Computed values

* Mg2Mn2SeTe3 in P-4m2, on the lattice of Mg2Zn2SeTe3: r²SCAN+rVV10 largest on-site spin moment 4.474 Bohr magnetons
* CuAcTeO$_{6}$ in P312, applied [11$\bar{2}$0]–[0001] shear of +2.4%: PBEsol0 largest on-site spin moment 1.020 Bohr magnetons
* PbMnSeTe in P4mm: HISS (remark: not the ground state) largest on-site spin moment 4.641 Bohr magnetons
* Na3MnH6 in R-3: PBEsol largest on-site spin moment 1.686 Bohr magnetons